reaction Ti(N(CH3)2)2(NH)* → Ti(N(CH3)2)2* + NH* on N/Ti-terminated TiN(100) by rev-vdW-DF2 => length of the breaking Ti-N bond in the transition state 3.29 Å, absolute value of the transition-state imaginary frequency, frozen slab 40 cm⁻¹, net charge on the adsorbate at the saddle point (Bader partitioning) -0.81 e, E_ZPE(TS) − E_ZPE(IS) -0.01 eV